Compound & Symmetry & Functional & Mean free path of electrons at 300 K in r2SCAN [nm] \\
\hline
orthorhombic Sr-Mg-Ga compound Sr₂Mg₃Ga₅ & #21 & phonons alone in r2SCAN, at 300 K & 13.4 \\
cubic NaRe₂O₆ (sodium rhenium oxide) & #225 & phonons alone in r2SCAN, at 300 K & 22.1 \\
tetragonal Rb-In compound RbIn₄ & #139 & phonons alone in r2SCAN, at 300 K & 9.8 \\
AlB2-type VB2 & P6/mmm & phonons alone in r2SCAN, at 300 K & 9.6 \\